When the Y<sub>Hf</sub>–Ta<sub>Hf</sub> pair in ZrHfO<sub>4</sub> in Pc (polar orthorhombic phase, Hf and Zr in alternate (001) planes, charge +1, spin 1/2, about C1 symmetry, nucleus: Ta with 7 O at 1.93 to 2.20 Å, part of the defect, 4.32 Å from the atom with the most spin) is calculated with DD-PBE0 on HSE06 geometries (remark: transition-metal guests' couplings missed their lab check; a lower, rearranged state exists; the PAW potential made test molecules' isotropic parts too large; the isotropic part lacks core polarization), the ¹⁸¹Ta isotropic hyperfine constant a is 0.43 MHz.
When Ta<sub>Ga</sub> in ZB GaAs (charge +1, spin 1/2, about D2d symmetry, nucleus: Ta with 4 As at 2.50 Å, part of the defect and with the most spin) is calculated with PBEsol on HSE06 geometries (remark: transition-metal guests' couplings missed their lab check; much of the isotropic part may be the PAW potential's error; the PAW potential made test molecules' isotropic parts too large; the orbital term is left out, and may be large; the isotropic part lacks core polarization), the ¹⁸¹Ta isotropic hyperfine constant a is -62.3 MHz.
We ran PBEsol on HSE06 geometries on the Ta<sub>Hf</sub>–Al<sub>Hf</sub> pair in HfO<sub>2</sub> in Pca2<sub>1</sub> (charge +1, spin 1/2, about C1 symmetry, nucleus: Ta with 7 O at 1.93 to 2.26 Å, part of the defect, 4.19 Å from the atom with the most spin) (remark: transition-metal guests' couplings missed their lab check; the PAW potential made test molecules' isotropic parts too large; the electron may be partly the host's own; the isotropic part lacks core polarization) and found that its ¹⁸¹Ta isotropic hyperfine constant a is -0.06 MHz.